First-principles data

At the harmonic transition-state theory on r2SCAN+rVV10//rev-vdW-DF2 level, the reaction Ir(EtCp)(CO)2* → Ir(cyclo[C(CHCH3)CHCHCHCH])(CO)2* + H* on Ir(111) precovered with 5.6 NH per nm² (surface cell area 1.61 nm²) (remark: the same calculation in rev-vdW-DF2 missed its lab check on clean surfaces' barriers; the layer rearranges into a higher form than its reference, and a lower one may exist; an adsorbate's ring lies on the surface, and has nearly left its metal; the layer has a lower arrangement that the search missed; the search may have missed a lower arrangement of the layer; may be too fast, as any rise to the separated fragments isn't counted) shows a log10 k_f(200 °C) in s⁻¹ of 6.7, a log10 k_f(300 °C) in s⁻¹ of 7.8 and a log10 k_f(400 °C) in s⁻¹ of 8.6.
At the ωB97M-V/SMD//B3LYP-D4 level, the cleavage of the Si–N bond in the silicon nitride model cluster Si(NH2)2F-NHSiH3 by aqueous HF2⁻ in the presence of NH4⁺ (associative alternative to the most favorable pathway found, 1 M etchant as a preformed complex, 3 added explicit waters) (remark: this method missed its lab check; ωB97M-V's Si-N barriers are far below those from measured etch rates) shows a Gibbs free energy of activation ΔG‡ at 25 °C for the greatest climb from the reactants or any previously reached minimum of 57.4 kJ/mol.